Calculated properties

## anatase TiO2 (space group I41/amd), scandium incorporated on the titanium sublattice, 1/10 substitution
HSE results
calculated widest DOS gap near the Fermi level EF: 3.715 eV
calculated occupied-unoccupied gap: 0.000 eV
measured: undoped TiO2 (anatase, I41/amd): band gap = 3.2 eV (bulk value)

## Ag4Cu3 (space group I4mm), neutral Ag vacancy (next to 8 Ag and 5 Cu), 35-atom cell
HSE results
electronic DOS in a window of about ±0.4 eV centered on the Fermi energy: 0.233 states/eV per atom

## SrAgIn (space group P-62m), (10-10) surface, 6.7 Å film
HSE results
work function: 2.54 eV

## tetragonal Co2ZnAl3 (1 0 1) surface (space group P4/mmm), film thickness 8.2 Å
GGA-PBEsol results
average nearest-neighbor distance ⟨dNN⟩: 2.421 angstrom
height difference between the highest and lowest nuclei in the film: 7.546 angstrom
min. internuclear distance: 2.332 angstrom

## AlB2-type TiB2 (space group P6/mmm), (10-11) surface, 6.1 Å film
HSE12s results
work function: 4.48 eV
measured: TiB2 (P6/mmm): work function = 3.95 eV (Richardson constant A = 35 A/cm2/K2, thermionic emission)

## monoclinic Ba2TaN3 (0 0 1) surface (space group C2/c), film thickness 13.2 Å
HSE12s results
ionization energy: 4.14 eV

## monoclinic ordered Sn0.25Si0.75 (space group Cm)
GGA-PBEsol results
crystallographic density Dx: 3.341 g cm⁻³
average nearest-neighbor distance ⟨dNN⟩: 2.404 angstrom
lattice parameter a: 11.17 angstrom
b-axis lattice constant: 4.016 angstrom
c: 13.49 angstrom
interaxial angle β in the conventional cell: 91.11 °

## monoclinic BiTeO3I (space group P21/c), neutral tellurium on the iodine site, 24 atoms per supercell
HSE06+D3 results
mean radial shift ⟨Δr⟩ of the defect's first neighbours (negative if inward): -0.065 angstrom
largest displacement of a host atom: 0.152 angstrom

## orthorhombic ordered HgS0.25Se0.75 (space group Pmn21), phosphorus incorporated on the selenium sublattice (site 2 of 2), 1/12 substitution
r²SCAN results
ΔE_sub: 1.40 eV

## monoclinic Ti2Al5 (1 0 0) surface (space group C2/m), film thickness 5.7 Å
GGA-PBEsol results
work function: 3.49 eV

## alpha-AgGaO2 (space group R-3m), iron incorporated on the gallium sublattice, 1/13 substitution
r²SCAN results
lattice parameter a: 2.988 angstrom
c: 18.63 angstrom
average nearest-neighbor distance at the 6-coordinate dopant site: 2.028 angstrom
lattice volume change on a per-atom basis: 0.307 %

## TaIr (space group P4/mmm), neutral Ta-on-Ir antisite, 32-atom cell, Ta-rich
GGA-PBEsol results
formation energy: 0.58 eV

## orthorhombic LaIrZn (space group Imma)
DFT-LDA results
electronic DOS in a window of about ±0.4 eV centered on the Fermi energy: 0.666 states/eV per atom

## orthorhombic NaSr3Sb2H (space group Immm)
HSE results
calculated energy gap: 1.48 eV

## tetragonal BaAuIn3 (1 0 0) surface (space group I4mm), film thickness 4.7 Å
GGA-PBEsol results
electronic DOS in a window of about ±0.2 eV centered on the Fermi energy: 0.856 states/eV per atom

## VBiO3 (space group Pnma), (100) surface, 11.2 Å film
HSE results
calculated energy gap: 1.96 eV

## Ta5Mo4 (space group I4/mmm), (100) surface, 19.3 Å film
HSE results
electronic DOS in a window of about ±0.2 eV centered on the Fermi energy: 0.605 states/eV per atom

## rhombohedral LaFe (space group R-3m)
HSEsol results
calculated energy gap: 0.00 eV

## SnGe3Si2N8 (space group R-3m), B substituting for Si, 1 in 4
GGA-PBEsol results
remark: doubtful: the moment doesn't fit the electron count, so bands are partly filled on this k-mesh
total magnetization of the cell: 0.703 μ_B
maximum spin magnetic moment on a single atom: 0.117 μ_B

## trigonal Hf4ZrSe6Te4 (space group P3m1), neutral oxygen interstitial, relative to the pure elements, supercell of 45 atoms
HSE06+D3(BJ) results
remark: doubtful: it includes the strain energy of another functional's geometry
formation energy: -2.20 eV

## monoclinic Nb2CoSi2 (0 1 0) surface (space group C2/m), film thickness 3.7 Å
r²SCAN results
work function: 4.51 eV

## tetragonal La8SiSb5 (space group I-4), neutral nitrogen interstitial, 28 atoms per supercell
r²SCAN results
electronic DOS in a window of about ±0.4 eV centered on the Fermi energy: 0.765 states/eV per atom

## tetragonal MgTl2SnTe4 (space group I-42m), neutral tin-site vacancy, 32 atoms per supercell
LAK results
calculated widest DOS gap near the Fermi level EF: 0.630 eV
calculated occupied-unoccupied gap: 0.630 eV

## monoclinic Pd5Au2Zn2 (space group C2/m), neutral palladium-site vacancy (next to 3 Au, 6 Pd and 3 Zn), relative to the pure elements, supercell of 36 atoms
r2SCAN+SOC results
remark: doubtful: it includes the strain energy of another functional's geometry
formation energy: 1.29 eV